crystal & space group & case & theory & E_g (r2SCAN starting point of G0W0) [eV] \\
\hline
PbSnS₃ & Pnma, orthorhombic & start: r²SCAN & derived from DFT (r²SCAN) & 1.21 \\
Mg₃Al₃N₅ & P2/m, monoclinic & - & derived from DFT (r²SCAN) & 2.72 \\
Cs₄Ag₂VPS₈ & C2, monoclinic & start: r²SCAN & derived from DFT (r²SCAN) & 1.69 \\